single interstitial Ag atom in a-MoN, relaxed from the largest voids, mean over sites
functional: PBEsol on r2SCAN geometries
remark: the same calculation in r2SCAN missed its lab check; a learned potential made the glass; other atoms move most in some hops; single hops understate the barrier to diffusion
single-hop diffusion barrier, easiest hop: 1.12 eV
solution energy at the transition state of the lowest-barrier hop (bulk Ag reference): 3.01 eV

single interstitial Al atom in a-Ta<sub>4</sub>N, relaxed from the largest voids, mean over sites
functional: RPBE on r2SCAN geometries
remark: the same calculation in r2SCAN missed its lab check; a learned potential made the glass; single hops understate the barrier to diffusion
single-hop diffusion barrier, easiest hop: 1.98 eV
solution energy at the transition state of the lowest-barrier hop (bulk Al reference): 1.65 eV

single interstitial Sn atom in a-Ta<sub>50</sub>C<sub>25</sub>N<sub>25</sub>, relaxed from the largest voids, mean over sites
functional: PBEsol on r2SCAN geometries
remark: the same calculation in r2SCAN missed its lab check; a learned potential made the glass; other atoms move most in some hops; a lower path may be missing; the glass settled further at some sites; single hops understate the barrier to diffusion
single-hop diffusion barrier, easiest hop: 2.00 eV
solution energy at the transition state of the lowest-barrier hop (bulk Sn reference): 3.72 eV

an extra Al atom in amorphous WN, relaxed from the largest voids, mean over sites
functional: DFT (r2SCAN)
remark: this method missed its lab check; a learned potential made the glass; other atoms move most in some hops; some hops don't start from their lowest state; single hops understate the barrier to diffusion
single-hop diffusion barrier, easiest hop: 1.46 eV
solution energy at the transition state of the lowest-barrier hop (bulk Al reference): 0.67 eV

an extra Al atom in amorphous TiSi, relaxed from the largest voids, mean over sites
functional: PBEsol on r2SCAN geometries
remark: the same calculation in r2SCAN missed its lab check; a learned potential made the glass; other atoms move most in some hops; some hops don't start from their lowest state; single hops understate the barrier to diffusion
single-hop diffusion barrier, easiest hop: 1.00 eV
solution energy at the transition state of the lowest-barrier hop (bulk Al reference): 1.59 eV

single interstitial Mg atom in a-Ta<sub>50</sub>Si<sub>20</sub>N<sub>30</sub>, relaxed from the largest voids, mean over sites
functional: PBEsol on r2SCAN geometries
remark: the same calculation in r2SCAN missed its lab check; a learned potential made the glass; other atoms move most in some hops; single hops understate the barrier to diffusion
single-hop diffusion barrier, easiest hop: 1.48 eV
solution energy at the transition state of the lowest-barrier hop (bulk Mg reference): 2.28 eV

single interstitial Al atom in a-Mo<sub>2</sub>C, relaxed from the largest voids, mean over sites
functional: RPBE on r2SCAN geometries
remark: the same calculation in r2SCAN missed its lab check; a learned potential made the glass; some hops end in hardly any well; other atoms move most in some hops; single hops understate the barrier to diffusion
single-hop diffusion barrier, easiest hop: 1.58 eV
solution energy at the transition state of the lowest-barrier hop (bulk Al reference): 2.46 eV

an extra W atom in amorphous Ta50Si20N30, relaxed from the largest voids, mean over sites
functional: PBEsol on r2SCAN geometries
remark: the same calculation in r2SCAN missed its lab check; a learned potential made the glass; the glass settled further at some sites; single hops understate the barrier to diffusion
single-hop diffusion barrier, easiest hop: 1.61 eV
solution energy at the transition state of the lowest-barrier hop (bulk W reference): 2.41 eV

single interstitial W atom in a-Ta<sub>2</sub>N, relaxed from the largest voids, mean over sites
functional: PBEsol on r2SCAN geometries
remark: the same calculation in r2SCAN missed its lab check; a learned potential made the glass; the glass settled further at some sites; a lower path may be missing; single hops understate the barrier to diffusion
single-hop diffusion barrier, easiest hop: 2.10 eV
solution energy at the transition state of the lowest-barrier hop (bulk W reference): 2.44 eV

single interstitial Cu atom in a-Ta<sub>4</sub>N<sub>5</sub>, relaxed from the largest voids, mean over sites
functional: DFT (r2SCAN)
remark: this method missed its lab check; a learned potential made the glass; the glass settled further at some sites; single hops understate the barrier to diffusion
single-hop diffusion barrier, easiest hop: 1.19 eV
solution energy at the transition state of the lowest-barrier hop (bulk Cu reference): 2.18 eV

an extra B atom in amorphous TiN, relaxed from the largest voids, mean over sites
functional: DFT (r2SCAN)
remark: this method missed its lab check; a learned potential made the glass; some hops don't start from their lowest state; single hops understate the barrier to diffusion
single-hop diffusion barrier, easiest hop: 1.02 eV
solution energy at the transition state of the lowest-barrier hop (bulk B reference): 1.54 eV

single interstitial Rh atom in a-Ru<sub>46</sub>W<sub>28</sub>N<sub>26</sub>, relaxed from the largest voids, mean over sites
functional: PBEsol on r2SCAN geometries
remark: the same calculation in r2SCAN missed its lab check; a learned potential made the glass; the glass settled further at some sites; single hops understate the barrier to diffusion
single-hop diffusion barrier, easiest hop: 1.35 eV
solution energy at the transition state of the lowest-barrier hop (bulk Rh reference): 1.82 eV

single interstitial Ir atom in a-Ni<sub>60</sub>Nb<sub>40</sub>, relaxed from the largest voids, mean over sites
functional: PBEsol on r2SCAN geometries
remark: the same calculation in r2SCAN missed its lab check; a learned potential made the glass; single hops understate the barrier to diffusion
single-hop diffusion barrier, easiest hop: 1.56 eV

single interstitial Mo atom in a-Hf<sub>41</sub>Si<sub>11</sub>N<sub>48</sub>, relaxed from the largest voids, mean over sites
functional: PBEsol on r2SCAN geometries
remark: the same calculation in r2SCAN missed its lab check; a learned potential made the glass; single hops understate the barrier to diffusion
single-hop diffusion barrier, easiest hop: 1.68 eV
solution energy at the transition state of the lowest-barrier hop (bulk Mo reference): 2.62 eV

single interstitial Al atom in a-Zr<sub>61</sub>Ni<sub>39</sub>, relaxed from the largest voids, mean over sites
functional: DFT (r2SCAN)
remark: this method missed its lab check; a learned potential made the glass; other atoms move most in some hops; single hops understate the barrier to diffusion
single-hop diffusion barrier, easiest hop: 0.88 eV

single interstitial Y atom in a-Ta<sub>2</sub>N, relaxed from the largest voids, mean over sites
functional: PBEsol on r2SCAN geometries
remark: the same calculation in r2SCAN missed its lab check; a learned potential made the glass; other atoms move most in some hops; some hops don't start from their lowest state; the glass settled further at some sites; single hops understate the barrier to diffusion
single-hop diffusion barrier, easiest hop: 2.59 eV
solution energy at the transition state of the lowest-barrier hop (bulk Y reference): 2.59 eV